Computed values

1. triclinic RbZn2(SeO3)2(OH) (P-1): r²SCAN quadrupole coupling size (H) 0.258 MHz, highest NQR line (H) 0.199 MHz